## CaPt₄Ag (space group F4̄3m, cubic)
MS-B86bl results
cell volume per atom: 18 A^3/atom

## Ga₄AlN₄As (space group I4̄m2, tetragonal)
rev-vdW-DF2 results
cell volume per atom: 13 A^3/atom

## Tl₂In₃P₃S₃ (space group Pm, monoclinic)
DFT (r2SCAN) results
mean interatomic distance between indium and its 4 nearest neighbouring atoms: 2.532 Å
mean interatomic distance between thallium and its 4 nearest neighbouring atoms: 2.588 Å

## LiO₈ (space group C2, monoclinic)
DFT-PBEsol results
electronic DOS in a window of about ±0.2 eV centered on the Fermi energy: 0.286 states/eV per atom

## Mg₂HgZnSeTe₃ (space group Cm, monoclinic)
HISS results
CBM effective mass: 0.13 m0

## Cs₃TaS₂Se₂ (space group Fmm2, orthorhombic), (001) biaxial strain, ε = +1%
hybrid DFT (HSE06) results
a-axis length: 10.88 Å
b-axis length: 13.53 Å
cell parameter along the c axis: 8.850 Å
density: 4.088 g/cm3
mean nearest-neighbor separation: 2.776 Å
min. S–1NN distance: 2.253 Å

## HfZrW₄ (space group F4̄3m, cubic)
AM05 results
electronic DOS in a window of about ±0.2 eV centered on the Fermi energy: 0.430 states/eV per atom

## HfZnNiAl (space group F4̄3m, cubic)
DFT-PBEsol results
remark: without LO-TO splitting
highest Γ-point phonon frequency: 264 cm-1

## NaLiSn₂Cl₆ (space group R3, rhombohedral)
DFT-PBEsol results
cell volume per atom: 26 A^3/atom

## sodium tin trichloride (space group Cmc2₁, orthorhombic), lattice parameters set to NaSnBr₃ values
r2SCAN+rVV10 results
minimum optical phonon frequency ω_min at the Γ point (imaginary modes negative): -44.62 cm-1

## HfTa2VC2 (space group Pm), on the lattice of TiTa2VC2
DFT-PBEsol results
electronic DOS in a window of about ±0.2 eV centered on the Fermi energy: 0.365 states/eV per atom
direction-averaged Drude plasma frequency: 3.538 eV
bulk resistivity × MFP, directional mean: 17.84 10⁻¹⁶ Ω m²

## GaAlB₂N₄ (space group R3m, rhombohedral)
MACE-MPA-0 (machine-learned potential) results
stiffness matrix element C44: 100.4 GPa
Poisson's ratio (Hill): 0.290
Vickers hardness (empirical model): 18.68 GPa
longitudinal wave speed cL in a polycrystal: 9.856 km s⁻¹
polycrystalline shear wave velocity: 5.361 km s⁻¹
θD from elastic constants: 875.7 K